DFT results

We ran GGA-PBE on Mg2ZnSi3N6 in No. 157 (remark: doubtful) and found that its relative permittivity εr (electronic contribution, averaged over directions) is 5.078.
When a sheet of Ga2TeSe in P-3m1 (1 layer) is calculated with PBE+D3(BJ) (remark: doubtful), the CBM depth below vacuum is 4.2 eV.